Calculated properties

## monoclinic HfO2 (P21/c), C on O's site next to interstitial F, charge 0, spin 1/2, on the O site with 3 Hf at a mean 2.08 Å, about C1 symmetry, nucleus: O with 3 Hf at 2.02 to 2.11 Å, 2.69 Å from the atom with the most spin
hybrid DFT (HSE06) results
remark: a lower, rearranged state exists
net p spin on the atom (in its PAW sphere): 0.012 electrons

## alpha-quartz SiO2 (P3221), interstitial Li, charge 0, spin 1/2, about C1 symmetry, nucleus: O with 2 Si at 1.60 to 1.65 Å, 1.65 Å from the atom with the most spin
hybrid DFT (HSE06) results
remark: this charge is never the stable one; its structure isn't quite that of the measured centre
net p spin on the atom (in its PAW sphere): 0.013 electrons

## corundum (Al2O3), point defect C(O), charge -1, spin 1/2, about C2 symmetry, nucleus: O with 4 Al at 1.85 to 1.96 Å, 2.73 Å from the atom with the most spin, mean of 2 alike
hybrid DFT (HSE06) results
net p spin on the atom (in its PAW sphere): 0.025 electrons

## β-Si3N4 (P63/m), B on Si's site next to interstitial H, charge -1, spin 1/2, about C1 symmetry, nucleus: N with 3 Si at 1.73 to 1.76 Å, 2.46 Å from the atom with the most spin
hybrid DFT (HSE06) results
remark: this charge is never the stable one
net p spin on the atom (in its PAW sphere): 0.028 electrons